Simulation summary

formula & space group & theory & remark & alloy formation enthalpy from the P4/mmm parent compounds TiMn$_{2}$Cd and TiPd$_{2}$Cd [meV per atom] \\
\hline
Ti2MnPd3Cd2 & Fmmm & PBEsol & doubtful: the cell and its end members may not have kept one structure & 29.82 \\
TiMnPdCd & Pmmm & PBEsol & doubtful: the cell and its end members may not have kept one structure & 5.987 \\